First-principles data

Cs2RbBiF6 (Fm-3m) by SOGGA -> theoretical band gap 4.6 eV
Co3Pt2Ni (P3m1) by OFR2 -> theoretical band gap 0.0 eV
InAlGa4N6 (Cmmm), -1.6% uniaxial deformation along [001] by TASK -> theoretical band gap 1.4 eV
Ni4Co3 (R3), shear strain of +3% between the [1-100] and [0001] directions by DFT-PBEsol -> theoretical band gap 0.0 eV
La3Cu7Pd2 (R-3m) by DFT-HSE06 -> theoretical band gap 0.0 eV
Ni2CoFe4 (Fmm2), (001) plane strained biaxially by +3% by DFT-HSE06 -> theoretical band gap 0.0 eV
Cd5S4Se (I4/m), -1% uniaxial strain along [001] by DFT-HSE06 -> theoretical band gap 0.9 eV
Nb3TaAs2P2 (C2), (001) plane strained biaxially by +4.5% by WC -> theoretical band gap 0.0 eV
AlCrAc2O6 (P4/mmm) by M05-2X (remark: not the ground state) -> theoretical band gap 8.4 eV
SnGe2SeTe2 (P-3m1), +3% biaxial strain in the (11-20) plane by DFT-PBEsol -> theoretical band gap 0.0 eV
Al10WTi (P312) by DFT-r2SCAN -> theoretical band gap 0.0 eV
PtCo2Ti3Si3 (Cm) by GAM -> theoretical band gap 0.0 eV
AgC6F5 (Cmcm), shear strain of +3.38% between the [001] and [100] directions by DFT (LDA) -> theoretical band gap 2.9 eV
Cd2HgSSe2 (Cm) by DFT-r2SCAN -> theoretical band gap 0.5 eV
AlB3N3P (P-6m2) by DFT-HSE06 -> theoretical band gap 1.2 eV
WNi2 (Cmcm), +1% biaxial strain in the (001) plane by MS-PBEl -> theoretical band gap 0.0 eV